Computed values

Crystal	Space group	Functional	Remark	net magnetic moment μ [μ_B/atom]
GeH3Cl	Cmc21, orthorhombic	r²SCAN+rVV10	-	0.0
Sr2BiTaO6	P21/c, monoclinic	r²SCAN+rVV10	-	0.0
Rb2MgZnBr6	P4/m, tetragonal	PBEsol	-	0.0
TiNbSn	P63/mmc, hexagonal	r2SCAN	-	0.3
TaNI2	Imm2	r²SCAN+rVV10	-	0.0
Sr2AgIn	Fm-3m, cubic	r2SCAN	-	0.0
β-RbCrCl3	C2/m	PBE	-	0.0
Nb5B2P	I4/mcm	PBEsol	-	0.0
Tl5AuI4	P4/m, tetragonal	r²SCAN+rVV10	-	0.0
NdPtSi	I41md, tetragonal	PBE	4f moments left out	0.0
NaMgAlF6	C2/m, monoclinic	r2SCAN	-	0.0
ScMnBe4	P63mc, hexagonal	r2SCAN	-	0.0